Computed values

Compound  Space group  Case  Method  Remark  Result
tetragonal PbTiO3  P4mm  Y at the Pb position  HSE06  this method missed its lab check on levels  zero phonon line (hole capture at charge 0) 2.84 eV; relaxation energy (hole capture at charge 0) 0.86 eV; mean phonon energy (hole capture at charge 0) 79 meV; lower bound on the Huang Rhys factor (hole capture at charge 0) 10.9; classical barrier to nonradiative capture (hole capture at charge 0) 1.13 eV; emission peak if radiative (hole capture at charge 0) 1.97 eV
Al(C2H5)3I on Al-terminated γ-TiAl(110)  -  -  optB88-vdW//rev-vdW-DF2  the same calculation in rev-vdW-DF2 missed its lab check  formation energy (against Al(s), CH4(g), HI(g) and H2(g)) 1.60 eV
near-interface oxygen vacancy in a-Al2O3/a-InGaZn4O7  -  3.7 Å from interface 1 in a-InGaZn4O7, coordinated by 1 In and 3 Zn  r²SCAN  one site in one model; shallow levels aren't counted; a lower structure may be missing  stable charge with the Fermi level at the VBM of amorphous InGaZn4O7 2 e; stable charge with the Fermi level at the CBM of amorphous InGaZn4O7 0.00 e
initially unmodified, bare monoclinic ZrO2(-111) in which 1.5 O per square nanometre have each given way to 2 Br  -  1.33 nm² supercell  r²SCAN+rVV10  -  mean Bader charge (added Br bonded to 2 Zr) -0.65 e; mean Br-Zr bond length (added Br bonded to 2 Zr) 2.839 Å
bare (110) face of tungsten  -  methanethiol adsorbed, surface cell area 1.13 nm²  transition-state theory on rev-vdW-DF2//r²SCAN+rVV10  this method missed its lab check on desorption  Arrhenius activation energy of molecular desorption (250 °C) 1.54 eV; log10 of the rate constant of molecular desorption in s⁻¹ (150 °C) -1.0; log10 of the rate constant of molecular desorption in s⁻¹ (250 °C) 2.6; log10 of the rate constant of molecular desorption in s⁻¹ (350 °C) 4.9; log10 of the rate constant of molecular desorption in s⁻¹ (450 °C) 6.6
alpha-quartz SiO2  P3221  As on Si's site next to Ge on Si's site, charge 0, spin 1/2, about C1 symmetry, nucleus: O with 2 Si at 1.60 Å, 4.22 Å from the atom with the most spin  HSE06  this charge is never the stable one  net p spin on the atom (in its PAW sphere) 0.009 electrons
Mo5Si3  I4/mcm  randomly placed Mo vacancies, 6.2 per 100 lattice sites, or 10% of the Mo sites  r²SCAN on PBEsol geometries  -  density of states at the Fermi level 0.56 states/(eV atom)
amorphous Al2O3 with 7.2 OH per nm²  -  reaction Mo(CO)6 → Mo(CO)5* + CO at a full inhibitor layer of butyltrihydroxysilane (bound by Si(nBu)(OH)3 + OH* → SiC4H11O3* + H2O; 3.6 per nm²), less one molecule per cell,, 1.11 nm² cell, gas at 10 Pa  transition-state theory on rev-vdW-DF2//r²SCAN+rVV10  not checked against measurements; one patch of a glass that a learned potential made; the slab has a lower form; with estimated vibrations  log10 of the net rate per site in s⁻¹, ignoring competing reactions (150 °C) -23.2; log10 of the net rate per site in s⁻¹, ignoring competing reactions (250 °C) -18.7; log10 of the net rate per site in s⁻¹, ignoring competing reactions (350 °C) -15.7